When the (101) face of intermetallic Ti2Pt2PbSn (space group P-4m2, tetragonal) is calculated with r2SCAN+rVV10, the surface formation energy is 1.75 J m-2.

We ran r2SCAN meta-GGA on CdZnSeS (space group Pna21, orthorhombic) and found that its bulk modulus is 63 GPa.

When Fe4BSb2 (space group I4/mcm, tetragonal) is calculated with r2SCAN meta-GGA, the calculated density is 7.88 g/cc, the energy above the lowest-energy combination of other phases is 132 meV/atom, the cohesive energy is 4.25 eV atom⁻¹ and the DOS at the Fermi level is 0.58 per eV per atom.

When LiGeSeS (space group P-1) is calculated with r2SCAN+D4, the magnetic moment per atom is 0.00 μB/atom.

When double perovskite La2NiTiO6 is calculated with r2SCAN meta-GGA, the shear elastic modulus is 81 GPa and the E is 209 GPa.

When Rb2Zn2ThSeS4 (space group C2/m) is calculated with r2SCAN meta-GGA, the shear elastic modulus is 16 GPa and the E is 39 GPa.

When Ti2MoHg (space group Fm-3m) is calculated with r2SCAN+rVV10, the formation energy per atom is -0.08 eV atom⁻¹.

We ran HSE06 hybrid DFT on Sm2MgZrO6 (space group P21/c) (remark: 4f levels left out) and found that its theoretical bandgap is 6.05 eV.

We ran PBEsol, with faces that a learned potential relaxed and DFT didn't on intermetallic Na2RuRhGa4 (space group P4/mmm, tetragonal) (face: (0 0 1)) and found that its E_f (5 nm NP, from slabs relaxed by MLIP, not DFT) is -0.118 eV atom⁻¹.

When orthorhombic YF3 (space group Pnma, orthorhombic) is calculated with HSE06 hybrid DFT, the theoretical minimum direct band gap is 10.26 eV and the theoretical Eg (with SOC) is 10.25 eV.

We ran a search for hops corrected in HSE06 (with a learned potential, which alone relaxed some or all structures) on CsVTeO6 (space group Ima2, orthorhombic) (ion: Cu, by: interstitial, directions: 1) and found that its HSE06-calculated migration energy Em of Cu_i along the easiest route is 0.29 eV.

We ran r2SCAN+rVV10 on Bi6Zn2Te4Se2S5 (space group P-3m1, trigonal) and found that its calculated density is 6.83 g/cc and its energy above the lowest-energy combination of other phases is 61 meV/atom.

When vanadium oxide (V2O5) (space group Pnnm, orthorhombic) is calculated with HSE06 hybrid DFT, the theoretical bandgap is 2.51 eV. Experimentally, V2O5 (Pmmn) has a band gap of 2.3 eV.

We ran r2SCAN meta-GGA on intermetallic Lu3Ni25 (space group P3m1, trigonal) and found that its largest site-resolved magnetic moment is 0.75 μ_B, its saturation magnetization is 0.45 T, its spin polarization ratio at the Fermi energy (absolute value) is 70 % and its energy by which FM order is favored over the best competing order is 11 meV per magnetic atom.

We ran r2SCAN meta-GGA on nickel titanium molybdenum sulfide (NiTi2Mo14S31) (space group P1, triclinic) and found that its theoretical bandgap is 0.00 eV.

We ran r2SCAN+U+rVV10 on calcium nickel fluoride (Ca2NiF6) (space group P-3, trigonal) (remark: the magnetic order is undecided) and found that its magnetic moment per atom is 0.22 μB/atom.